DFT results

* clean (001) surface of silicon with 2×1 periodicity, reaction Si2H6(g) → Si2H5* + H* (dissociative adsorption; Si2H5 goes to the Ge atom and H to the Si atom) at the two atoms of one dimer (bare Si and bare Ge), periodic surface cell, 2.36 nm²: r2SCAN+rVV10 (remark: this method missed its lab check on barriers) barrier height referenced to the adsorbed state 0.30 eV, apparent activation energy (TS relative to the separated reactants) -0.38 eV, reverse reaction barrier 1.85 eV, E_a,overall (largest energy increase from any state to a later one) 0.30 eV